Relaxed structures from a DFT study of these cases:
- HfCl4 adsorbed on bare β-Mo2N(001)
- the reaction HfCl4 → HfCl3* + Cl* on bare β-Mo2N(001)

They can include metastable forms and reference structures, such as a clean host or a free molecule. Learned potentials proposed many of the starting structures, and made any amorphous part.

A slab (Cl4HfMo64N32), relaxed in r2SCAN+rVV10 with the first 48 atoms held:
101
Lattice="12.0144 0 0 0 12.0144 0 0 0 25" pbc="T T F"
Mo 3.004 0 6
Mo 9.011 0 6
Mo 0 3.004 6
Mo 6.007 3.004 6
Mo 3.004 6.007 6
Mo 9.011 6.007 6
Mo 0 9.011 6
Mo 6.007 9.011 6
N 4.505 1.502 6.11
N 10.513 1.502 6.11
N 1.502 4.505 6.11
N 7.509 4.505 6.11
N 4.505 7.509 6.11
N 10.513 7.509 6.11
N 1.502 10.513 6.11
N 7.509 10.513 6.11
Mo 0 0 6.221
Mo 6.007 0 6.221
Mo 3.004 3.004 6.221
Mo 9.011 3.004 6.221
Mo 0 6.007 6.221
Mo 6.007 6.007 6.221
Mo 3.004 9.011 6.221
Mo 9.011 9.011 6.221
Mo 1.502 1.502 7.975
Mo 7.509 1.502 7.975
Mo 4.505 4.505 7.975
Mo 10.513 4.505 7.975
Mo 1.502 7.509 7.975
Mo 7.509 7.509 7.975
Mo 4.505 10.513 7.975
Mo 10.513 10.513 7.975
N 3.004 0 8.085
N 9.011 0 8.085
N 0 3.004 8.085
N 6.007 3.004 8.085
N 3.004 6.007 8.085
N 9.011 6.007 8.085
N 0 9.011 8.085
N 6.007 9.011 8.085
Mo 4.505 1.502 8.196
Mo 10.513 1.502 8.196
Mo 1.502 4.505 8.196
Mo 7.509 4.505 8.196
Mo 4.505 7.509 8.196
Mo 10.513 7.509 8.196
Mo 1.502 10.513 8.196
Mo 7.509 10.513 8.196
N 1.501 1.503 10.044
N 10.514 4.504 10.044
N 7.522 1.507 10.069
N 4.493 4.501 10.069
N 1.497 7.496 10.069
N 7.505 7.513 10.08
N 4.51 10.508 10.08
N 10.517 10.525 10.069
Mo 0.02 0.03 10.152
Mo 6.026 -0.001 10.182
Mo 2.974 2.984 10.15
Mo 9.041 3.024 10.151
Mo 5.988 6.008 10.182
Mo 11.995 5.978 10.151
Mo 3.004 8.992 10.182
Mo 9.01 9.03 10.182
Mo 0 3.004 10.324
Mo 6.007 3.004 10.294
Mo 3.025 6.028 10.297
Mo 8.996 6.022 10.303
Mo 0 9.011 10.293
Mo 6.007 9.011 10.31
Mo 3.018 12 10.304
Mo 8.99 11.994 10.297
Mo 4.521 1.507 11.948
Mo 7.493 4.501 11.948
Mo 10.517 7.525 11.948
Mo 1.497 10.496 11.948
Mo 4.507 7.511 11.954
Mo 7.507 10.511 11.953
Mo 1.477 1.524 12.122
Mo 7.438 1.467 12.054
Mo 10.505 1.495 12.051
Mo 1.509 4.512 12.051
Mo 4.576 4.541 12.054
Mo 10.536 4.482 12.122
Mo 7.527 7.491 12.061
Mo 1.537 7.58 12.054
Mo 10.478 10.442 12.054
Mo 4.487 10.531 12.061
N 3.089 3 12.241
N 8.925 3.007 12.242
N 12.011 6.093 12.242
N 0.003 11.928 12.243
N 6.021 6.04 12.391
N 3.037 9.025 12.391
N 8.978 8.997 12.391
N 5.994 11.981 12.391
Hf 0 3.004 14.14
Cl 1.723 1.281 14.638
Cl 10.292 1.282 14.575
Cl 1.722 4.726 14.574
Cl 10.292 4.727 14.638

A slab (Cl4HfMo64N32), relaxed in r2SCAN+rVV10 with the first 48 atoms held:
101
Lattice="12.0144 0 0 0 12.0144 0 0 0 25" pbc="T T F"
Mo 3.004 0 6
Mo 9.011 0 6
Mo 0 3.004 6
Mo 6.007 3.004 6
Mo 3.004 6.007 6
Mo 9.011 6.007 6
Mo 0 9.011 6
Mo 6.007 9.011 6
N 4.505 1.502 6.11
N 10.513 1.502 6.11
N 1.502 4.505 6.11
N 7.509 4.505 6.11
N 4.505 7.509 6.11
N 10.513 7.509 6.11
N 1.502 10.513 6.11
N 7.509 10.513 6.11
Mo 0 0 6.221
Mo 6.007 0 6.221
Mo 3.004 3.004 6.221
Mo 9.011 3.004 6.221
Mo 0 6.007 6.221
Mo 6.007 6.007 6.221
Mo 3.004 9.011 6.221
Mo 9.011 9.011 6.221
Mo 1.502 1.502 7.975
Mo 7.509 1.502 7.975
Mo 4.505 4.505 7.975
Mo 10.513 4.505 7.975
Mo 1.502 7.509 7.975
Mo 7.509 7.509 7.975
Mo 4.505 10.513 7.975
Mo 10.513 10.513 7.975
N 3.004 0 8.085
N 9.011 0 8.085
N 0 3.004 8.085
N 6.007 3.004 8.085
N 3.004 6.007 8.085
N 9.011 6.007 8.085
N 0 9.011 8.085
N 6.007 9.011 8.085
Mo 4.505 1.502 8.196
Mo 10.513 1.502 8.196
Mo 1.502 4.505 8.196
Mo 7.509 4.505 8.196
Mo 4.505 7.509 8.196
Mo 10.513 7.509 8.196
Mo 1.502 10.513 8.196
Mo 7.509 10.513 8.196
N 1.52 1.52 10.068
N 7.505 1.508 10.066
N 4.486 4.486 10.07
N 10.515 4.499 10.066
Mo 12.011 6.01 10.147
N 1.507 7.505 10.067
N 7.499 7.499 10.077
N 4.499 10.516 10.067
N 10.522 10.522 10.076
Mo 6.011 12.011 10.146
Mo 0.019 0.019 10.157
Mo 3.002 3.002 10.219
Mo 9.011 3.003 10.18
Mo 5.988 5.987 10.162
Mo 3.003 9.011 10.18
Mo 9.011 9.012 10.165
Mo 9.011 0.004 10.294
Mo 6.017 3.033 10.321
Mo 12.006 2.977 10.321
Mo 3.032 6.017 10.321
Mo 9.012 6.005 10.294
Mo 0.003 9.011 10.294
Mo 6.005 9.012 10.294
Mo 2.976 12.006 10.321
Mo 10.504 7.519 11.941
Mo 1.498 10.485 11.95
Mo 7.518 10.503 11.941
Mo 4.569 1.437 12.044
Mo 7.525 1.518 12.05
Mo 10.484 1.498 11.95
Mo 7.538 4.509 11.95
Mo 1.438 4.569 12.044
Mo 4.508 7.538 11.95
Mo 1.384 1.384 12.129
Mo 10.499 4.493 12.05
Mo 4.629 4.631 12.128
Mo 1.516 7.526 12.051
Mo 7.552 7.553 12.059
Mo 4.49 10.499 12.05
Mo 10.47 10.471 12.058
N 3.007 3.008 12.274
N 6.098 6.098 12.314
N 11.956 6.068 12.278
N 11.928 11.928 12.308
N 6.067 11.956 12.277
N 9.012 3.005 12.381
N 3.004 9.012 12.382
N 9.011 9.012 12.386
Hf 3 3.002 14.265
Cl 4.714 1.292 14.631
Cl 1.29 4.716 14.63
Cl 1.291 1.3 14.736
Cl 4.704 4.71 14.737

A slab (Cl4HfMo64N32), relaxed in r2SCAN+rVV10 with the first 48 atoms held:
101
Lattice="12.0144 0 0 0 12.0144 0 0 0 25" pbc="T T F"
Mo 3.004 0 6
Mo 9.011 0 6
Mo 0 3.004 6
Mo 6.007 3.004 6
Mo 3.004 6.007 6
Mo 9.011 6.007 6
Mo 0 9.011 6
Mo 6.007 9.011 6
N 4.505 1.502 6.11
N 10.513 1.502 6.11
N 1.502 4.505 6.11
N 7.509 4.505 6.11
N 4.505 7.509 6.11
N 10.513 7.509 6.11
N 1.502 10.513 6.11
N 7.509 10.513 6.11
Mo 0 0 6.221
Mo 6.007 0 6.221
Mo 3.004 3.004 6.221
Mo 9.011 3.004 6.221
Mo 0 6.007 6.221
Mo 6.007 6.007 6.221
Mo 3.004 9.011 6.221
Mo 9.011 9.011 6.221
Mo 1.502 1.502 7.975
Mo 7.509 1.502 7.975
Mo 4.505 4.505 7.975
Mo 10.513 4.505 7.975
Mo 1.502 7.509 7.975
Mo 7.509 7.509 7.975
Mo 4.505 10.513 7.975
Mo 10.513 10.513 7.975
N 3.004 0 8.085
N 9.011 0 8.085
N 0 3.004 8.085
N 6.007 3.004 8.085
N 3.004 6.007 8.085
N 9.011 6.007 8.085
N 0 9.011 8.085
N 6.007 9.011 8.085
Mo 4.505 1.502 8.196
Mo 10.513 1.502 8.196
Mo 1.502 4.505 8.196
Mo 7.509 4.505 8.196
Mo 4.505 7.509 8.196
Mo 10.513 7.509 8.196
Mo 1.502 10.513 8.196
Mo 7.509 10.513 8.196
N 1.506 1.495 10.067
N 7.493 1.485 10.067
Mo 3.001 3.007 10.148
N 4.512 4.502 10.067
N 10.504 4.497 10.074
N 1.512 7.519 10.08
N 7.502 7.512 10.066
Mo 9.014 9.007 10.146
N 4.527 10.534 10.073
N 10.509 10.518 10.066
Mo 0 0 10.181
Mo 6.013 0.006 10.22
Mo 8.993 2.987 10.15
Mo 6.007 6.007 10.18
Mo 12.011 6.005 10.166
Mo 3.024 9.031 10.168
Mo 9.02 0.027 10.321
Mo 0.001 3 10.294
Mo 6.035 3.011 10.322
Mo 3.006 6.007 10.294
Mo 9.008 6.008 10.293
Mo 0 9.013 10.295
Mo 5.979 9.001 10.32
Mo 2.995 11.986 10.321
Mo 10.54 1.508 11.949
Mo 1.493 4.516 11.942
Mo 10.523 7.5 11.943
Mo 4.444 1.568 12.043
Mo 7.513 4.532 11.951
Mo 4.503 7.479 11.952
Mo 7.495 7.491 12.05
Mo 1.472 10.511 11.951
Mo 7.575 10.45 12.045
Mo 10.526 10.528 12.05
Mo 1.483 1.486 12.051
Mo 7.621 1.61 12.132
Mo 4.518 4.519 12.05
Mo 10.556 4.548 12.057
Mo 1.461 7.465 12.061
Mo 4.376 10.38 12.126
N 2.943 3.061 12.279
N 9.094 3.087 12.298
N 2.91 8.917 12.325
N 9.069 8.951 12.276
N 5.989 11.999 12.275
N 12.012 0 12.383
N 0 6.007 12.387
N 6.007 6.006 12.381
Hf 6.038 0.013 14.266
Cl 4.312 1.711 14.629
Cl 7.732 10.298 14.631
Cl 7.744 1.71 14.735
Cl 4.323 10.321 14.738

A slab (Cl4HfMo64N32), relaxed in r2SCAN+rVV10 with the first 48 atoms held:
101
Lattice="12.0144 0 0 0 12.0144 0 0 0 25" pbc="T T F"
Mo 3.004 0 6
Mo 9.011 0 6
Mo 0 3.004 6
Mo 6.007 3.004 6
Mo 3.004 6.007 6
Mo 9.011 6.007 6
Mo 0 9.011 6
Mo 6.007 9.011 6
N 4.505 1.502 6.11
N 10.513 1.502 6.11
N 1.502 4.505 6.11
N 7.509 4.505 6.11
N 4.505 7.509 6.11
N 10.513 7.509 6.11
N 1.502 10.513 6.11
N 7.509 10.513 6.11
Mo 0 0 6.221
Mo 6.007 0 6.221
Mo 3.004 3.004 6.221
Mo 9.011 3.004 6.221
Mo 0 6.007 6.221
Mo 6.007 6.007 6.221
Mo 3.004 9.011 6.221
Mo 9.011 9.011 6.221
Mo 1.502 1.502 7.975
Mo 7.509 1.502 7.975
Mo 4.505 4.505 7.975
Mo 10.513 4.505 7.975
Mo 1.502 7.509 7.975
Mo 7.509 7.509 7.975
Mo 4.505 10.513 7.975
Mo 10.513 10.513 7.975
N 3.004 0 8.085
N 9.011 0 8.085
N 0 3.004 8.085
N 6.007 3.004 8.085
N 3.004 6.007 8.085
N 9.011 6.007 8.085
N 0 9.011 8.085
N 6.007 9.011 8.085
Mo 4.505 1.502 8.196
Mo 10.513 1.502 8.196
Mo 1.502 4.505 8.196
Mo 7.509 4.505 8.196
Mo 4.505 7.509 8.196
Mo 10.513 7.509 8.196
Mo 1.502 10.513 8.196
Mo 7.509 10.513 8.196
N 7.508 7.511 10.043
N 4.507 10.511 10.044
N 1.497 1.506 10.08
N 7.505 1.489 10.068
N 4.51 4.518 10.069
N 10.517 4.501 10.08
N 1.515 7.514 10.069
Mo 8.981 8.991 10.15
N 10.5 10.508 10.068
Mo 11.994 0.002 10.182
Mo 3.002 3.023 10.182
Mo 9.012 2.984 10.182
Mo 0.02 6.006 10.182
Mo 6.027 6.037 10.152
Mo 3.034 9.031 10.152
Mo 5.987 11.985 10.15
Mo 2.989 0.015 10.304
Mo 9.032 0.021 10.297
Mo 0 3.004 10.31
Mo 6.007 3.003 10.293
Mo 2.983 5.986 10.297
Mo 9.025 5.993 10.303
Mo 0 9.011 10.293
Mo 6.007 9.011 10.325
Mo 4.51 1.518 11.948
Mo 7.505 4.489 11.948
Mo 10.529 7.514 11.948
Mo 1.485 10.508 11.949
Mo 10.515 1.504 11.954
Mo 1.5 4.504 11.954
Mo 1.521 1.483 12.061
Mo 7.544 1.573 12.054
Mo 4.471 4.434 12.054
Mo 10.494 4.525 12.061
Mo 1.43 7.475 12.054
Mo 4.498 7.502 12.051
Mo 7.485 7.531 12.122
Mo 4.528 10.488 12.122
Mo 7.516 10.519 12.051
Mo 10.584 10.548 12.054
N 6.004 0.085 12.241
N 6.01 5.921 12.244
N 2.918 9.014 12.243
N 9.096 9.008 12.241
N 0.014 0.033 12.391
N 2.971 2.99 12.391
N 9.044 3.018 12.391
N 12.001 5.975 12.391
Hf 6.007 9.011 14.139
Cl 4.285 7.288 14.575
Cl 7.73 7.288 14.637
Cl 4.285 10.734 14.638
Cl 7.73 10.733 14.574

A slab (Cl4HfMo64N32), relaxed in r2SCAN+rVV10 with the first 48 atoms held:
101
Lattice="12.0144 0 0 0 12.0144 0 0 0 25" pbc="T T F"
Mo 3.004 0 6
Mo 9.011 0 6
Mo 0 3.004 6
Mo 6.007 3.004 6
Mo 3.004 6.007 6
Mo 9.011 6.007 6
Mo 0 9.011 6
Mo 6.007 9.011 6
N 4.505 1.502 6.11
N 10.513 1.502 6.11
N 1.502 4.505 6.11
N 7.509 4.505 6.11
N 4.505 7.509 6.11
N 10.513 7.509 6.11
N 1.502 10.513 6.11
N 7.509 10.513 6.11
Mo 0 0 6.221
Mo 6.007 0 6.221
Mo 3.004 3.004 6.221
Mo 9.011 3.004 6.221
Mo 0 6.007 6.221
Mo 6.007 6.007 6.221
Mo 3.004 9.011 6.221
Mo 9.011 9.011 6.221
Mo 1.502 1.502 7.975
Mo 7.509 1.502 7.975
Mo 4.505 4.505 7.975
Mo 10.513 4.505 7.975
Mo 1.502 7.509 7.975
Mo 7.509 7.509 7.975
Mo 4.505 10.513 7.975
Mo 10.513 10.513 7.975
N 3.004 0 8.085
N 9.011 0 8.085
N 0 3.004 8.085
N 6.007 3.004 8.085
N 3.004 6.007 8.085
N 9.011 6.007 8.085
N 0 9.011 8.085
N 6.007 9.011 8.085
Mo 4.505 1.502 8.196
Mo 10.513 1.502 8.196
Mo 1.502 4.505 8.196
Mo 7.509 4.505 8.196
Mo 4.505 7.509 8.196
Mo 10.513 7.509 8.196
Mo 1.502 10.513 8.196
Mo 7.509 10.513 8.196
Mo 2.974 3.033 9.966
Mo 6.037 11.985 9.966
N 1.495 1.509 10.053
N 7.516 1.495 10.053
N 4.498 4.512 10.053
N 10.507 4.498 10.091
N 1.509 7.515 10.091
N 7.501 7.503 10.091
N 4.513 10.506 10.053
N 10.519 10.52 10.091
Mo 0.019 0.025 10.22
Mo 8.992 2.979 10.22
Mo 5.982 5.989 10.22
Mo 12.011 6.011 10.188
Mo 3.029 9.03 10.22
Mo 9.014 9.007 10.188
Mo 9.015 0.021 10.32
Mo 12.01 2.983 10.32
Mo 6.094 3.091 10.272
Mo 3.024 6.011 10.32
Mo 9.011 6.007 10.311
Mo 0 9.011 10.312
Mo 5.986 9.007 10.32
Mo 2.916 11.927 10.273
Mo 4.505 1.502 11.757
Mo 1.513 4.494 11.919
Mo 7.498 10.524 11.919
Mo 10.513 1.502 11.987
N 2.976 3.031 12.033
Mo 7.551 4.547 11.979
Mo 4.505 7.509 11.987
Mo 10.513 7.509 11.954
Mo 1.46 10.471 11.979
N 6.034 11.987 12.033
Mo 1.512 1.389 12.11
Mo 7.499 1.614 12.11
Mo 4.618 4.496 12.11
Mo 10.558 4.521 12.074
Mo 1.486 7.463 12.074
Mo 7.525 7.555 12.074
Mo 4.393 10.522 12.11
Mo 10.467 10.497 12.074
N 9.055 3.05 12.386
N 12.009 6.013 12.397
N 6.054 6.051 12.386
N 2.957 8.967 12.386
N 9.017 9.005 12.397
N 11.97 11.968 12.386
Hf 4.506 1.502 14.322
Cl 2.01 1.479 14.651
Cl 7.001 1.527 14.651
Cl 4.531 3.998 14.651
Cl 4.482 11.021 14.651

A slab (Cl4HfMo64N32), relaxed in r2SCAN+rVV10 with the first 48 atoms held:
101
Lattice="12.0144 0 0 0 12.0144 0 0 0 25" pbc="T T F"
Mo 3.004 0 6
Mo 9.011 0 6
Mo 0 3.004 6
Mo 6.007 3.004 6
Mo 3.004 6.007 6
Mo 9.011 6.007 6
Mo 0 9.011 6
Mo 6.007 9.011 6
N 4.505 1.502 6.11
N 10.513 1.502 6.11
N 1.502 4.505 6.11
N 7.509 4.505 6.11
N 4.505 7.509 6.11
N 10.513 7.509 6.11
N 1.502 10.513 6.11
N 7.509 10.513 6.11
Mo 0 0 6.221
Mo 6.007 0 6.221
Mo 3.004 3.004 6.221
Mo 9.011 3.004 6.221
Mo 0 6.007 6.221
Mo 6.007 6.007 6.221
Mo 3.004 9.011 6.221
Mo 9.011 9.011 6.221
Mo 1.502 1.502 7.975
Mo 7.509 1.502 7.975
Mo 4.505 4.505 7.975
Mo 10.513 4.505 7.975
Mo 1.502 7.509 7.975
Mo 7.509 7.509 7.975
Mo 4.505 10.513 7.975
Mo 10.513 10.513 7.975
N 3.004 0 8.085
N 9.011 0 8.085
N 0 3.004 8.085
N 6.007 3.004 8.085
N 3.004 6.007 8.085
N 9.011 6.007 8.085
N 0 9.011 8.085
N 6.007 9.011 8.085
Mo 4.505 1.502 8.196
Mo 10.513 1.502 8.196
Mo 1.502 4.505 8.196
Mo 7.509 4.505 8.196
Mo 4.505 7.509 8.196
Mo 10.513 7.509 8.196
Mo 1.502 10.513 8.196
Mo 7.509 10.513 8.196
Mo 2.974 3.033 9.966
Mo 6.037 11.985 9.966
N 1.495 1.509 10.053
N 7.516 1.495 10.053
N 4.498 4.512 10.053
N 10.507 4.498 10.092
N 1.509 7.515 10.092
N 7.501 7.503 10.092
N 4.513 10.506 10.053
N 10.519 10.52 10.092
Mo 0.018 0.025 10.22
Mo 8.992 2.979 10.22
Mo 5.982 5.989 10.22
Mo 12.012 6.01 10.188
Mo 3.029 9.029 10.22
Mo 9.013 9.008 10.188
Mo 9.015 0.021 10.32
Mo 12.01 2.983 10.321
Mo 6.095 3.091 10.273
Mo 3.025 6.012 10.321
Mo 9.012 6.008 10.312
Mo -0.001 9.01 10.312
Mo 5.986 9.007 10.32
Mo 2.916 11.927 10.273
Mo 4.505 1.502 11.757
Mo 1.513 4.494 11.919
Mo 7.497 10.524 11.919
Mo 10.513 1.502 11.987
N 2.976 3.031 12.033
Mo 7.551 4.548 11.979
Mo 4.505 7.509 11.987
Mo 10.513 7.509 11.954
Mo 1.46 10.47 11.979
N 6.034 11.987 12.033
Mo 1.512 1.389 12.11
Mo 7.499 1.615 12.109
Mo 4.618 4.496 12.11
Mo 10.559 4.522 12.074
Mo 1.485 7.463 12.074
Mo 7.525 7.555 12.074
Mo 4.393 10.522 12.109
Mo 10.466 10.496 12.074
N 9.055 3.05 12.386
N 12.009 6.013 12.397
N 6.054 6.052 12.386
N 2.957 8.967 12.386
N 9.016 9.005 12.397
N 11.97 11.968 12.386
Hf 4.505 1.502 14.322
Cl 2.01 1.478 14.651
Cl 7.001 1.526 14.651
Cl 4.529 3.998 14.651
Cl 4.482 11.021 14.651

A slab (Cl4HfMo64N32, net moment 2.6 μB), relaxed in r2SCAN+rVV10 with the first 48 atoms held:
101
Lattice="12.0144 0 0 0 12.0144 0 0 0 25" pbc="T T F"
Mo 3.004 0 6
Mo 9.011 0 6
Mo 0 3.004 6
Mo 6.007 3.004 6
Mo 3.004 6.007 6
Mo 9.011 6.007 6
Mo 0 9.011 6
Mo 6.007 9.011 6
N 4.505 1.502 6.11
N 10.513 1.502 6.11
N 1.502 4.505 6.11
N 7.509 4.505 6.11
N 4.505 7.509 6.11
N 10.513 7.509 6.11
N 1.502 10.513 6.11
N 7.509 10.513 6.11
Mo 0 0 6.221
Mo 6.007 0 6.221
Mo 3.004 3.004 6.221
Mo 9.011 3.004 6.221
Mo 0 6.007 6.221
Mo 6.007 6.007 6.221
Mo 3.004 9.011 6.221
Mo 9.011 9.011 6.221
Mo 1.502 1.502 7.975
Mo 7.509 1.502 7.975
Mo 4.505 4.505 7.975
Mo 10.513 4.505 7.975
Mo 1.502 7.509 7.975
Mo 7.509 7.509 7.975
Mo 4.505 10.513 7.975
Mo 10.513 10.513 7.975
N 3.004 0 8.085
N 9.011 0 8.085
N 0 3.004 8.085
N 6.007 3.004 8.085
N 3.004 6.007 8.085
N 9.011 6.007 8.085
N 0 9.011 8.085
N 6.007 9.011 8.085
Mo 4.505 1.502 8.196
Mo 10.513 1.502 8.196
Mo 1.502 4.505 8.196
Mo 7.509 4.505 8.196
Mo 4.505 7.509 8.196
Mo 10.513 7.509 8.196
Mo 1.502 10.513 8.196
Mo 7.509 10.513 8.196
N 1.501 1.504 10.043
N 10.514 4.504 10.043
N 7.522 1.507 10.07
Mo 2.975 2.984 10.148
N 4.493 4.501 10.069
Mo 11.995 5.979 10.148
N 1.497 7.497 10.069
N 7.504 7.513 10.079
N 4.509 10.508 10.079
N 10.518 10.526 10.07
Mo 0.021 0.03 10.153
Mo 6.026 -0.001 10.183
Mo 9.041 3.024 10.152
Mo 5.988 6.007 10.183
Mo 3.004 8.991 10.183
Mo 9.01 9.03 10.182
Mo 0 3.003 10.322
Mo 6.007 3.003 10.292
Mo 3.025 6.029 10.295
Mo 8.997 6.021 10.301
Mo 0 9.01 10.292
Mo 6.007 9.011 10.308
Mo 3.017 12 10.301
Mo 8.989 11.992 10.296
Mo 4.521 1.508 11.947
Mo 7.492 4.5 11.947
Mo 10.519 7.524 11.947
Mo 1.497 10.496 11.948
Mo 1.508 4.512 12.05
Mo 4.508 7.511 11.952
Mo 7.508 10.512 11.952
Mo 1.475 1.523 12.122
Mo 7.437 1.467 12.055
Mo 10.505 1.494 12.051
Mo 4.576 4.543 12.055
Mo 10.534 4.479 12.122
Mo 7.529 7.491 12.06
Mo 1.539 7.58 12.055
Mo 10.477 10.441 12.055
Mo 4.487 10.533 12.06
N 3.088 3 12.238
N 8.924 3.006 12.243
N 12.011 6.092 12.238
N 0.002 11.928 12.244
N 6.022 6.041 12.391
N 3.037 9.025 12.391
N 8.978 8.997 12.39
N 5.993 11.982 12.391
Hf 0 3.004 14.14
Cl 1.723 1.281 14.637
Cl 10.293 1.281 14.576
Cl 1.723 4.726 14.574
Cl 10.292 4.728 14.637
